Computed values

Compound  Case  Method  Remark  Adsorption energy of the intact molecule, negative when bound [eV]
amorphous SiO2 with 4.1 OH per nm²  HfCl4 adsorbed on a full inhibitor layer of CF3COOH (bound by CF3COOH + OH* → C2O2F3* + H2O; 3.4 per nm²), less one molecule per cell,, 1.45 nm² cell  HSE06-D3(BJ)//r2SCAN+rVV10  not checked against measurements; one patch of a glass that a learned potential made; the slab has a lower form  -0.91
clean (0001) facet of Ru  MoO2Cl2 adsorbed on a full inhibitor layer of butylphosphonic acid (bound by BuPO3H2 → PC4H10O3* + ½ H2; 5.7 per nm²), slab cell with a surface area of 1.57 nm²  optB88-vdW//r2SCAN+rVV10  not checked against measurements; the adsorbed precursor is ionized, so this holds only at about one per cell; the reference layer relaxed to a lower form  -0.91
clean (111) facet of Pt  HfCl4 adsorbed on a full inhibitor layer of butanethiol (bound by BuSH → C4H9S* + ½ H2; 5.4 per nm²), slab cell with a surface area of 1.67 nm²  rev-vdW-DF2//r2SCAN+rVV10  not checked against measurements  -0.32
a-Si₃N₄ surface bearing 4.3 NH₂ groups and 4.3 NH groups per nm²  tetrakis(dimethylamido)hafnium adsorbed on a full inhibitor layer of acetic acid (bound by AcOH + NH2* → C2H3O2* + NH3; 4.3 per nm²), less one molecule per cell,, slab cell with a surface area of 1.16 nm²  HSE06-D3(BJ)//r2SCAN+rVV10  not checked against measurements; one patch of a glass that a learned potential made; the slab has a lower form  -1.07
bare TiN(100)  MoOCl4 adsorbed on a full inhibitor layer of bis(dimethylamino)dimethylsilane (bound by SiMe2(NMe2)2 → SiC4H12N* + C2H6N*; 1.1 per nm²), 1.78 nm² cell  rev-vdW-DF2//r2SCAN+rVV10  not checked against measurements  -4.72
amorphous HfO₂ with 6.7 OH per 100 Å² of surface  tetrakis(ethylmethylamido)hafnium adsorbed on a full inhibitor layer of bis(dimethylamino)dimethylsilane (bound by SiMe2(NMe2)2 + H* → SiC4H12N* + C2H7N; 1.7 per nm²), less one molecule per cell,, slab cell with a surface area of 1.19 nm²  rev-vdW-DF2//r2SCAN+rVV10  not checked against measurements; crowded by its periodic images; one patch of a glass that a learned potential made  -1.26
clean (110) facet of Mo  MoOCl4 adsorbed on a full inhibitor layer of butanethiol (bound by BuSH → C4H9S* + ½ H2; 5.9 per nm²), less one molecule per cell,, slab cell with a surface area of 1.54 nm²  r2SCAN+rVV10  not checked against measurements; the inhibitors move aside, over an unknown barrier  -5.02
H/Si(100)-(2×1) at one H per dimer atom  bis(ethylcyclopentadienyl)ruthenium adsorbed on a full inhibitor layer of butylphosphonic acid (bound by BuPO3H2 + H* → PC4H10O3* + H2; 5.1 per nm²), slab cell with a surface area of 1.18 nm²  optB88-vdW//r2SCAN+rVV10  not checked against measurements  -0.84
OH-terminated a-MoO₃ (4.1 OH/nm²) as a model for molybdenum native oxide  H2O adsorbed on a full inhibitor layer of acetylacetone (enol) (bound by Hacac + OH* → C5H7O2* + H2O; 4.1 per nm²), slab cell with a surface area of 1.46 nm²  r2SCAN+rVV10  this method missed its lab check on layers' densities and losses; includes a rearrangement of the surface; one patch of a glass that a learned potential made; the inhibitor has turned some surface atoms into loose molecules, and may etch  -0.91
bare cubic TaN(100), distorted  MoO2Cl2 adsorbed, slab cell with a surface area of 1.54 nm²  RPBE//r2SCAN+rVV10  not checked against measurements; its electronic state is in doubt; the ideal slab's distortion is peculiar to this cell  -4.03
clean (110) facet of W  trichloro(propyl)silane adsorbed, slab cell with a surface area of 1.13 nm²  RPBE//r2SCAN+rVV10  not checked against measurements  0.53
Cu2O(100) with 5.6 bridging OH per nm² (a model of copper's native oxide)  tetrakis(dimethylamido)zirconium adsorbed, 1.43 nm² cell  HSE06-D3(BJ)//r2SCAN+rVV10  not checked against measurements; includes a rearrangement of the surface  -1.54